DFT results

triclinic Al5PSbAs3 (P1), neutral arsenic monovacancy (V_As) (site 1 of 3), 30-atom cell; PBE (remark: doubtful: the moment doesn't fit the electron count, so bands are partly filled on this k-mesh); total spin magnetic moment of the cell 0.672 μB; largest on-site spin moment 0.034 μB
orthorhombic germanium(II) selenide, sheet, 1 layer; LDA (remark: doubtful); energy of cleavage 0.4 J m⁻²
triclinic Al7P3Sb3As (P1); vdW-DF-cx (remark: doubtful); conduction-band effective mass 0.33 m₀
hexagonal HfAl (P-6m2); PET-OMat-S (machine-learned potential); volume per atom 20 Å³ per atom